## zinc-blende GaP, gallium on the phosphorus site (Ga_P), charge +1, spin 3/2, about Td symmetry, nucleus: P with 4 Ga at 2.34 to 2.37 Å, 3.88 Å from the atom with the most spin, mean of 12 alike
PBEsol on HSE06 geometries results
remark: the ground state is unsure; the isotropic part lacks core polarization; in a test radical the isotropic part was over 25% off the all-electron value
isotropic ³¹P hyperfine coupling a: 16.2 MHz
axial ³¹P hyperfine coupling b (A∥ = a + 2b): 6.89 MHz

## cubic InP [F-43m, No. 216], complex of a substitutional nitrogen impurity at the phosphorus site and phosphorus on the indium site (N_P–P_In), charge +1, spin 1/2, about C3v symmetry, nucleus: P with 3 P at 2.26 Å, part of the defect, 3.23 Å from the atom with the most spin
PBEsol on HSE06 geometries results
remark: this charge is never the stable one; the isotropic part lacks core polarization; in a test radical the isotropic part was over 25% off the all-electron value
isotropic ³¹P hyperfine coupling a: 504 MHz
axial ³¹P hyperfine coupling b (A∥ = a + 2b): 26.4 MHz